Simulation summary

* In2 Li1 Rh1 (Fm-3m, No. 225): PBEsol density 8.50 g/cm³, states at Fermi level 0.36 per eV per atom
* SrIr2Ge2 (I4/mmm): PBEsol net moment 0.00 μB per atom